First-principles data

We ran hybrid DFT (HSE06) on an adatom of Al on free-standing monolayer 2H-MoS2 (remark: such sites, shapes and spins missed their lab check) and found that its perpendicular height of the Al atom above the sheet's outermost atomic plane for q = 0 is 1.82 angstrom and its Q_B(Al) at q = 0 is 0.97 e. We ran hybrid DFT (HSE06) on aluminum ad-atom on a single freestanding sheet of 2H-phase MoSe₂ (remark: such sites, shapes and spins missed their lab check) and found that its perpendicular height of the Al atom above the sheet's outermost atomic plane for q = 0 is 1.87 angstrom, its Q_B(Al) at q = 0 is 0.88 e, its nearest-neighbor Al–Se distance in charge state -1 is 2.61 angstrom, its perpendicular height of the Al atom above the sheet's outermost atomic plane for q = -1 is 1.79 angstrom and its Q_B(Al) at q = -1 is 0.86 e.